crystal  system  theory  remark  log10 of the uptake rate on W(110) over that on Si3N4 (150 °C)  log10 of the uptake rate on W(110) over that on Si3N4 (250 °C)  log10 of the uptake rate on W(110) over that on Si3N4 (350 °C)
bare W(110) versus amorphous Si3N4 with 4.3 NH2 and 4.3 NH per nm²  initial uptake of tetrakis(tert-butoxo)hafnium after the inhibitor 3-hexyne (100 Pa; a layer with a one-molecule gap in each cell wherever it stays), precursor at 10 Pa  transition-state theory on optB88-vdW//r2SCAN+rVV10 (no better than guessing on published processes)  r2SCAN+rVV10 missed its lab check on sticking probabilities; first steps on ideal surfaces, not a film's selectivity; one patch of a glass that a learned potential made; the slab has a lower form; this approach missed its lab check on selectivity; uptake on W(110) is rough  -8.7  -8.9  -7.7